Simulation summary

Formula & Symmetry & System & Functional & Remark & Heat of formation [eV atom⁻¹] & observed \\
\hline
ordered In$_{0.5}$Ga$_{1.5}$Al$_{2}$NAs$_{3}$ & Cm & - & optB88-vdW & doubtful: it includes the strain energy of another functional's geometry & -0.32 & - \\
NaMoGa$_{2}$F$_{6}$ & Fm$\bar{3}$m & - & HSE06 hybrid DFT & - & -2.19 & - \\
Fe4CoSn4 & I4/m & - & MACE-MPA-0 (machine-learned potential) & - & 0.10 & - \\
BaMgZnBi$_{2}$ & Cmc2$_{1}$ & - & GGA-PBEsol & - & -0.47 & - \\
ordered Mg$_{0.25}$Cd$_{0.75}$Po & P$\bar{4}$3m & - & LAK & doubtful: it includes the strain energy of another functional's geometry & -0.48 & - \\
CuPdAu$_{7}$ & P$\bar{3}$1m & - & TM & doubtful: it includes the strain energy of another functional's geometry & -0.02 & - \\
Ba3SrGe2O8 & Amm2 & - & DFT-LDA & doubtful: it includes the strain energy of another functional's geometry & -2.90 & - \\
La$_{2}$C$_{2}$N$_{4}$O & C2/c & - & r2SCAN meta-GGA & - & -1.54 & - \\
VPbO$_{2}$ & R$\bar{3}$m & - & DFT-LDA & doubtful: it includes the strain energy of another functional's geometry & -1.88 & - \\
K2TlBr3 & Immm & - & PET-OMat-S (machine-learned potential) & - & -1.58 & - \\
Au$_{2}$PSe & R$\bar{3}$m & - & MS-B86bl & doubtful: it includes the strain energy of another functional's geometry & 0.18 & - \\
Ni$_{3}$Sn & I4/mmm & - & GGA-PBEsol & - & -0.20 & Ni3Sn (P63/mmc): formation enthalpy -97.3 kJ/mol (298 K) \\
ordered Cd$_{0.5}$Hg$_{0.5}$Se$_{0.5}$Te$_{0.5}$ & Pmm2 & - & DFT-LDA & doubtful: it includes the strain energy of another functional's geometry & -0.29 & - \\
Hf$_{4}$S & Pm$\bar{3}$m & - & r2SCAN meta-GGA & - & -0.47 & - \\
C$_{7}$H$_{4}$Br$_{2}$O & P2$_{1}$/m & - & rVV10 & - & -0.14 & - \\
CaPt$_{2}$Al & P4/mmm & - & WC & doubtful: it includes the strain energy of another functional's geometry & -0.91 & - \\
Bi2S2Te & I4/mmm & - & r²SCAN+D4 & - & -0.21 & - \\
WHf2SSe5 & Cm & - & r2SCAN meta-GGA & doubtful: it includes the strain energy of another functional's geometry & -1.12 & - \\
CrPt2 & I4/mmm & - & rSCAN & - & -0.40 & - \\
Pt$_{2}$Zn$_{4}$GaSi & P$\bar{6}$m2 & - & GGA-PBEsol & - & -0.39 & - \\
palladium monotelluride (PdTe) & Fm$\bar{3}$m & - & HSE06 hybrid DFT & - & -0.39 & PdTe (kotulskite, P63/mmc): formation enthalpy -37.7 kJ/mol (298.15 K) \\
Rh$_{4}$CoNiAl$_{6}$ & C2/m & - & GGA-PBEsol & - & -0.91 & - \\
Y$_{2}$MnNi$_{4}$As$_{3}$ & P$\bar{4}$m2 & - & r2SCAN meta-GGA & doubtful: it includes the strain energy of another functional's geometry & -0.82 & - \\
SrZnSi$_{2}$O$_{6}$ & R$\bar{3}$ & - & r²SCAN+D3(BJ)-ATM & - & -2.70 & - \\
ordered Mg$_{2}$Hf$_{0.5}$Zr$_{0.5}$FeRh$_{4}$ & I4/mmm & - & r2SCAN meta-GGA & doubtful: it includes the strain energy of another functional's geometry & -0.65 & - \\
CZGS (Cu2ZnGeS4) & Ama2 & - & PET-OMat-S (machine-learned potential) & - & -0.46 & - \\
Ta$_{2}$SnTe$_{6}$ & C2/m & - & rVV10 & - & -0.21 & - \\
HfV$_{2}$C$_{2}$ & Immm & - & HSE06 hybrid DFT & - & -0.80 & - \\
LiPd$_{2}$ & Fd$\bar{3}$m & - & OFR2 & - & -0.19 & - \\
Co$_{4}$Pd$_{5}$PtNi$_{2}$ & P1 & P1 order with 25% unlike pairs & HSE06 hybrid DFT & doubtful: it includes the strain energy of another functional's geometry & -0.27 & - \\
RhSn$_{2}$ & Fm$\bar{3}$m & - & vdW-DF3-opt2 & - & -0.38 & - \\
PtNi$_{3}$S$_{6}$ & R3 & - & r²SCAN+rVV10 & - & -0.45 & - \\